Calculated properties

o-HfO2 [Pca2_1], complex formed by Al replacing Hf and N replacing O, charge +1, spin 1/2, on the O site with 3 Hf at a mean 2.10 Å, about C1 symmetry, nucleus: Hf with 6 O at 2.03 to 2.20 Å and 1 N at 2.34 Å, 2.34 Å from the atom with the most spin; DD-PBE0 on HSE06 geometries (remark: the electron may be partly the host's own; the isotropic part lacks core polarization); isotropic component of the ¹⁷⁷Hf hyperfine tensor -14.5 MHz; ¹⁷⁷Hf anisotropic hyperfine parameter b (A∥ = a + 2b) -0.59 MHz
free-standing monolayer h-BN with a four-atom hole (one N and its three neighbours), 68-atom sheet supercell; r²SCAN+rVV10; calculated gap between the filled and empty levels at Γ 2.36 eV
gaseous PO2Cl, name: chlorodioxophosphorus; binary-encounter-Bethe (BEB) theory on Hartree-Fock orbitals with an ωB97M-V threshold (remark: this method missed its lab check); peak electron-impact total ionization cross section (TICS) 7.40 Å²
borosilicate glass with four B to 15 Si (modelled as Si30B8O72), one HF molecule, at one cell's lowest site, centred 2.69 Å from the nearest atom of the undisturbed glass, closest contact H to O 1.75 Å, at rest; r²SCAN+rVV10 (remark: the glass is a bond-switching model); highest harmonic frequency of the guest (host atoms fixed) 3630 cm^-1; 2nd highest harmonic frequency of the guest (host atoms fixed) 680 cm^-1; 3rd highest harmonic frequency of the guest (host atoms fixed) 610 cm^-1; 4th highest harmonic normal-mode frequency of the gas species with the glass network fixed 160 cm^-1; 5th highest harmonic normal-mode frequency of the gas species with the glass network fixed 90 cm^-1; 6th highest harmonic normal-mode frequency of the gas species with the glass network fixed 80 cm^-1